compound & space group & system & functional & remark & surface energy [J/m²] \\
\hline
La$_2$PdAl$_6$(10-10) & No. 164 & 15.7 Å thick film & r²SCAN & - & 0.95 \\
RuRh$_4$(10-11) & No. 166 & 6.9 Å thick film & r2SCAN+SOC & - & 2.68 \\
Ce$_2$Si$_7$(110) & No. 65 & 22.8 Å thick film & HSE & doubtful: it includes the strain energy of another functional's geometry & 1.08 \\
BaAgBiSe$_3$(010) & No. 11 & 6.4 Å thick film & WC & doubtful: it includes the strain energy of another functional's geometry & 0.64 \\